the reaction Ti(N(CH3)2)3Cp(g) + 2 SiH3Cl(g) → TiSi2(s) + CpH(g) + 3 CH3NCH2(g) + 3 H2(g) + 2 HCl(g) by r2SCAN+rVV10//rev-vdW-DF2 (remark: this method missed its lab check, putting depositions too far uphill) → electronic reaction energy 6.11 eV, reaction free energy with each gas at 1 bar (200 °C) 1.65 eV, reaction free energy with each gas at 1 bar (300 °C) 0.83 eV, reaction free energy with each gas at 1 bar (400 °C) 0.02 eV
reaction Rh(Me-amd)(CO)2(g) + 2 H2O(g) → Rh(s) + CH3NC(CH3)NCH2(g) + 2 CO2(g) + 5/2 H2(g), Me-amd: N,N'-dimethylacetamidinate by RPBE//rev-vdW-DF2 (remark: this method missed its lab check, putting depositions too far uphill) → electronic reaction energy 1.01 eV, reaction free energy with each gas at 1 bar (200 °C) -0.76 eV, reaction free energy with each gas at 1 bar (300 °C) -1.02 eV, reaction free energy with each gas at 1 bar (400 °C) -1.29 eV
reaction Hf(N(CH3)2)3Cp(g) + SiH4(g) → HfSi(s) + 4 C2H4(g) + 3 HCN(g) + 4 H2(g) by optB88-vdW//rev-vdW-DF2 (remark: this method missed its lab check, putting depositions too far uphill) → electronic reaction energy 8.15 eV, reaction free energy with each gas at 1 bar (200 °C) 0.98 eV, reaction free energy with each gas at 1 bar (300 °C) -0.31 eV, reaction free energy with each gas at 1 bar (400 °C) -1.61 eV
PtF6(g) + 3 CH3CH2OH(g) → Pt(s) + 3 CH3CHO(g) + 6 HF(g) by optB88-vdW//rev-vdW-DF2 (remark: this method missed its lab check, putting depositions too far uphill) → electronic reaction energy -5.74 eV, reaction free energy with each gas at 1 bar (200 °C) -9.60 eV, reaction free energy with each gas at 1 bar (300 °C) -10.31 eV, reaction free energy with each gas at 1 bar (400 °C) -11.03 eV
the reaction Sc(acac)3(g) + SiHCl3(g) → ScSi(s) + 9/2 C2H2(g) + 6 CO(g) + 5 H2(g) + 3 HCl(g), acac: acetylacetonate by rev-vdW-DF2 (remark: this method missed its lab check, putting depositions too far uphill) → electronic reaction energy 27.18 eV, reaction free energy with each gas at 1 bar (200 °C) 13.51 eV, reaction free energy with each gas at 1 bar (300 °C) 11.11 eV, reaction free energy with each gas at 1 bar (400 °C) 8.69 eV
the reaction Ir(cod)Cp(g) + 69/2 O3(g) → Ir(s) + 13 CO2(g) + 69/2 O2(g) + 17/2 H2O(g), cod: 1,5-cyclooctadiene by optB88-vdW//rev-vdW-DF2 (remark: this method missed its lab check, putting depositions too far uphill) → electronic reaction energy -119.33 eV, reaction free energy with each gas at 1 bar (200 °C) -133.17 eV, reaction free energy with each gas at 1 bar (300 °C) -136.18 eV, reaction free energy with each gas at 1 bar (400 °C) -139.12 eV
reaction CoCp(CO)2(g) + 5/14 (CH3)3CNH2(g) → Co(s) + 15/14 CpH(g) + 5/14 CH3C(CH2)NH2(g) + 2 CO(g) by optB88-vdW//rev-vdW-DF2 (remark: this method missed its lab check, putting depositions too far uphill) → electronic reaction energy 2.32 eV, reaction free energy with each gas at 1 bar (200 °C) 0.66 eV, reaction free energy with each gas at 1 bar (300 °C) 0.35 eV, reaction free energy with each gas at 1 bar (400 °C) 0.05 eV
the reaction 2 Ni(PF3)4(g) + 9/4 [AlH(CH3)2]2(g) → Ni2Al3(s) + 3/2 Al(CH3)3(g) + 8 PF3(g) + 9/2 CH4(g) by optB88-vdW//rev-vdW-DF2 (remark: this method missed its lab check, putting depositions too far uphill) → electronic reaction energy -0.43 eV, reaction free energy with each gas at 1 bar (200 °C) -7.27 eV, reaction free energy with each gas at 1 bar (300 °C) -8.63 eV, reaction free energy with each gas at 1 bar (400 °C) -9.96 eV
reaction Al(CH3CH(CH2)CH3)3(g) + Ru(EtCp)2(g) → RuAl(s) + 7/4 EtCpH(g) + 3 CH3C(CH2)CH3(g) + 7/8 C2H4(g), EtCpH: 1-ethylcyclopentadiene by r2SCAN+rVV10//rev-vdW-DF2 (remark: this method missed its lab check, putting depositions too far uphill) → electronic reaction energy 1.42 eV, reaction free energy with each gas at 1 bar (200 °C) -1.81 eV, reaction free energy with each gas at 1 bar (300 °C) -2.42 eV, reaction free energy with each gas at 1 bar (400 °C) -3.03 eV
reaction 1/3 [CuI]3(g) + SiH(CH3)3(g) → Cu(s) + SiI(CH3)3(g) + 1/2 H2(g) by rev-vdW-DF2 (remark: this method missed its lab check, putting depositions too far uphill) → electronic reaction energy -0.79 eV, reaction free energy with each gas at 1 bar (200 °C) -0.77 eV, reaction free energy with each gas at 1 bar (300 °C) -0.77 eV, reaction free energy with each gas at 1 bar (400 °C) -0.76 eV
reaction Zr(N(CH3)2)3Cp(g) + 2 SiHCl3(g) + 3 H2(g) → ZrSi2(s) + 3 CH3NCH2(g) + 5/2 C2H4(g) + 6 HCl(g) by r2SCAN+rVV10//rev-vdW-DF2 (remark: this method missed its lab check, putting depositions too far uphill) → electronic reaction energy 9.24 eV, reaction free energy with each gas at 1 bar (200 °C) 4.91 eV, reaction free energy with each gas at 1 bar (300 °C) 4.06 eV, reaction free energy with each gas at 1 bar (400 °C) 3.21 eV
conversion of WCl5(g) + 5/3 (CH3)2NNH2(g) to W(s) + 5/3 CH3NCH2(g) + 5/6 N2(g) + 5 HCl(g) by optB88-vdW//rev-vdW-DF2 (remark: this method missed its lab check, putting depositions too far uphill) → electronic reaction energy 1.81 eV, reaction free energy with each gas at 1 bar (200 °C) -2.08 eV, reaction free energy with each gas at 1 bar (300 °C) -2.75 eV, reaction free energy with each gas at 1 bar (400 °C) -3.43 eV